Simulation summary

| Formula | Space group | Functional | Calculated VBM–CBM gap [eV] | experiment |
|---|---|---|---|---|
| Rb2I2Br5 | P1 | r2SCAN+rVV10 | 1.72 | - |
| Sc<sub>3</sub>TlK<sub>2</sub>F<sub>12</sub> | R-3m | r2SCAN | 5.50 | - |
| La5SbS4 | Immm | HSE06 | 0.00 | - |
| K3MnZr2Te6 | C2/m | r2SCAN+rVV10 | 0.26 | - |
| BaCaAg2Sb2 | P-3m1 | HSE06 | 0.33 | - |
| hexagonal Pd2Ge | P-62m | HSE06 | 0.00 | - |
| Ge<sub>4</sub>As<sub>2</sub>Te<sub>7</sub> | R-3m | HSE06 | 0.32 | - |
| CuCeCsS<sub>3</sub> | Cmcm | HSE06 | 1.81 | - |
| TlMg<sub>5</sub>Sc<sub>6</sub> | Cmmm | r2SCAN | 0.00 | - |
| In<sub>4</sub>CeNaS<sub>8</sub> | R3m | HSE06 | 0.72 | - |
| CrSiSe<sub>2</sub>F | P4/mmm | HSE06 | 0.00 | - |
| RuCaBO<sub>5</sub> | C2/c | HSE06 | 1.94 | - |
| Au<sub>2</sub>Yb | I4/mmm | r2SCAN | 0.00 | - |
| Nb<sub>4</sub>CuTe<sub>2</sub>Se<sub>6</sub> | C2/m | HSE06 | 0.00 | - |
| Ga<sub>8</sub>Mo<sub>3</sub> | C2/m | HSE06 | 0.00 | - |
| C<sub>6</sub>H<sub>10</sub>S<sub>2</sub> | P2<sub>1</sub>/c | r2SCAN+rVV10 | 3.62 | - |
| Ca7IrN6 | Ibam | HSE06 | 1.25 | - |
| cooperite (platinum(II) sulfide) | - | GW (G0W0 from r2SCAN) | 1.43 | optical gap = 0.8 eV (300 K, direct) |
| AgNaS<sub>5</sub> | P2/c | HSE06 | 2.30 | - |
| Sr<sub>2</sub>Sb<sub>2</sub>Se<sub>5</sub> | Ima2 | HSE06 | 0.68 | - |
| SiBiP | Pc | r2SCAN+rVV10 | 0.00 | - |
| NaTi3Bi5 | P6/mmm | r2SCAN+rVV10 | 0.00 | - |
| InCu<sub>2</sub>TlS<sub>4</sub> | I-4 | HSE06 | 0.48 | - |
| ZnCuCl<sub>4</sub> | P-1 | HSE06 | 2.95 | - |